DFT results

Task: estimate the LDA + Kubo-Greenwood on PBEsol geometries result for Sb randomly substituted for Rh in Rh (elemental rhodium) [Fm-3m] (N_defects/N_sites = 12.0/100, static ions, directional average).
Answer: residual electrical resistivity 46.7 μΩ·cm and residual electrical resistivity normalized by defect concentration 3.9 μΩ cm per % of sites

Task: estimate the RPBE//rev-vdW-DF2 result for the reaction Ru(chd)(CO)3* + O* → Ru(CO)3* + cyclo[CH(O)CH2CH2CHCHCH]* on Ru(10-15) (chd: 1,3-cyclohexadiene) (remark: this method puts whole depositions too far uphill).
Answer: Δ_rE for separately adsorbed species 0.22 eV

Q: What does r²SCAN+rVV10 give for an O atom (in C6H15O3Ti; bonded to H and Ti; accepting an H bond from O, donating an H bond to O) of the adsorbed product of the step O-Ti(OiPr)3* + H2O → O-Ti(OH)(OiPr)2* + iPrOH (earlier: Ti(OiPr)4 binds at O-H and loses OiPr as iPrOH) on amorphous Ta2O5 with 4.7 OH per nm² (coverage 0.79 per nm²) (remark: one small patch, and a learned potential made the glass; the surface is metastable, as it has a lower form; the product may have lower forms)?
A: The bond length d(O-H) is 0.98 Å, the bond length d(O-Ti) is 1.83 Å, the d(H···A) of the H-bond accepted from O is 1.88 Å, the H···acceptor distance of the hydrogen bond donated to O is 1.77 Å and the height h above the top non-H atom of the adsorbate-free slab is -0.6 Å.

Q: What does PBEsol ΔSCF on r²SCAN+rVV10 geometries give for a Si atom (in Cl2Si; bonded to 2 Cl, and to 2 O of the surface) of the adsorbed product of the step SiCl3* → SiCl2* + Cl* (earlier: Si2Cl6 dissociates at its bond to SiCl3; SiCl3 = trichlorosilyl) on bare monoclinic HfO2(-111) (coverage 0.76 per nm²) (remark: its lab check passed, but had no case like this; the product may have lower forms)?
A: The binding energy E_b of the silicon 2p3/2 level with respect to the vacuum level of the surface without adsorbates (calibrated to one measured line) is 108.09 eV.